Computed values

At the PET-OMat-S+D3(BJ) (machine-learned potential) level, a (11-20) slab of LaRbSe2 (R-3m) (slab thickness = 13.2 Å) shows a specific surface energy of 0.68 J/m².

At the r2SCAN+SOC level, a (010) slab of In2Pd (Fddd) (slab thickness = 4.9 Å) shows a computed bandgap energy of 0.00 eV.

According to r2SCAN+D3(BJ), an ultrathin sheet of ZrBrCl (P2_1/m) (2L) (remark: doubtful) has a CBM effective mass of 0.55 mₑ.

At the revTPSS level, a (001) slab of ordered Ge0.5Si0.5O2 (P-42_1m) (slab thickness = 11.2 Å) (remark: doubtful: it includes the strain energy of another functional's geometry) shows a specific surface energy of 2.57 J/m².

At the r2SCAN+SOC level, a neutral missing Sb atom (v_Sb) in ScSrSb (I4/mmm) (30-atom supercell, elemental reference states) (remark: doubtful: it includes the strain energy of another functional's geometry) shows a formation enthalpy of 4.45 eV.

At the r2SCAN-L level, Se substituting for P (site 3 of 3) in In2NP (Cm) (1 in 9) (remark: doubtful: it includes the strain energy of another functional's geometry) shows a substitutional energy of -0.45 eV.

According to GGA-PBEsol, a (110) slab of In5Y4Sr (P4/mmm) (slab thickness = 8.0 Å) has an E_vac − EF of 3.68 eV.

According to BEEF-vdW, Ta3NbCr8 (P-4m2) has a density of states within about 0.4 eV of the Fermi energy of 1.090 states/eV per atom.